DFT results

Q: What does r2SCAN+rVV10 give for Cs2LiInP2 (space group Ibam, No. 72)?
A: The mean Bader charge (Cs) is 0.69 e, the mean Bader charge (Li) is 0.88 e, the mean Bader charge (In) is 0.78 e and the mean Bader charge (P) is -1.52 e.